{"formula": "RuZr2SrSb", "sg": "P4/nmm, #129", "xc": "r2SCAN", "volume [Å³ per atom]": 25}